Computed values

| Crystal | Symmetry | Case | Method | Remark | εs |
|---|---|---|---|---|---|
| Zn6TiO8 | Fm-3m, no. 225 | - | r²SCAN+D3(BJ) | - | 24 |
| BaPdO3 | P63mc | -2.4% uniaxial strain along [11-20] | r2SCAN | - | 15 |
| Sr2SiO4 | I4/mmm | - | PBEsol | - | 16 |
| CsLiOsO4 | I-4, no. 82 | - | PBEsol | doubtful | 6 |